{"compound": "Ta2CoIrGe2", "space_group": "#35", "method": "GGA-PBEsol", "energy of mixing from TaCoGe and TaIrGe in the P-43m structure [meV/atom]": 17.81}
{"compound": "Ta4Co3IrGe4", "space_group": "#160", "method": "optPBE-vdW", "remark": "doubtful: it includes the strain energy of another functional's geometry", "energy of mixing from TaCoGe and TaIrGe in the P-43m structure [meV/atom]": 12.99}